First-principles data

PBEsol+DMFT run on tetragonal MnCuCo4Sn2 [P4/mmm], 1/1 superlattice finished: largest lasting moment of a d shell in the paramagnet = 3.143 μB, largest instantaneous moment of a d shell = 3.382 μB